{"compound": "BiAs2Sb3Se4Te5", "system": "freestanding sheet", "method": "LDA", "remark": "doubtful", "electron affinity [eV]": 4.56}
{"compound": "Sn2SiGe3", "space_group": "P3m1", "system": "(11-20) surface, 6.4 Å film, hydrogen-capped", "method": "PBE", "electron affinity [eV]": 3.65}
{"compound": "2H-Si0.5Ge0.5", "system": "(10-10)-oriented surface, H-passivated thin film, t = 6.8 Å", "method": "r2SCAN", "electron affinity [eV]": 3.39}
{"compound": "half-Heusler ZrCoSb", "system": "(1 1 0)-oriented surface, slab thickness = 8.6 Å", "method": "PBE", "electron affinity [eV]": 3.88}